DFT results

Task: estimate the r²SCAN+rVV10 result for the reaction Zr(C2H5)3* + F* + Zn(C2H5)2(g) → Zr(C2H5)4* + ZnF(C2H5)(g) at a top Zr atom (originally bonded to 6 F; already out on the surface, 6.4 Å from its lattice site) on fluorinated monoclinic ZrO2(-111), with 18.0 F per nm² (in a rebuilt form of the surface, 1.33 nm² cell) (remark: not checked against measurements; includes a rearrangement of the surface; the surface has many rebuilt forms, and lower ones may exist; the surface is metastable, as it has a lower form).
Answer: reaction energy for uptake of the ligand 1.91 eV